NbFePb2O6 (P4/mmm, tetragonal) was studied in WC, where its net magnetic moment equals 0.42 μB/atom.
ZrSi2O6 (C222, orthorhombic) (+3.6% biaxial strain in the (001) plane, other dimensions held) was studied in mBJ, where its computed band gap equals 5.90 eV.
Experimentally, unstrained Si3N4 (amorphous) has a band gap of 5.0 eV (298 K). beta-silicon nitride (+1.2% biaxial strain in the (0001) plane) was studied in DFT-LDA, where its computed band gap equals 4.34 eV.
SiGe3C4 (P-43m, cubic) (+1% uniaxial strain along [001]) was studied in r²SCAN+D3(BJ), where its volume equals 11.5 Å³/atom.
Within SevenNet-l3i5 (machine-learned potential), Sb2B3N5 (R3m, rhombohedral) (-1% uniaxial strain along [0001]) is found to have an energy relative to the unstrained cell of 1.157 meV/atom and a uniaxial stress, positive in tension of -3.403 GPa.
In5PAs4 (I-4m2, tetragonal) (-1.5% uniaxial strain along [110]) was studied in r2SCAN meta-GGA, where its lattice constant a equals 4.274 Å, its lattice constant c equals 30.45 Å, its density equals 5.403 g/cm³, its mean distance to the nearest neighbour equals 2.618 Å, its shortest distance from As to its first shell of neighbours equals 2.635 Å and its longest distance from As to its first shell of neighbours equals 2.636 Å.
Within PET-OMat-S (machine-learned potential), Mg2Sc2AlGaO8 (Pm) (+1.6% uniaxial strain along [100], other dimensions held) is found to have an energy relative to the unstrained cell of 2.259 meV/atom and a uniaxial stress, positive in tension of 3.935 GPa.
As measured, Si (Ia-3) has a bulk modulus of 117 GPa (Si-III (bc8), pressure derivative fixed at 5, compression). Within DFT (PBEsol), silicon-III is found to have a bulk modulus of 92 GPa.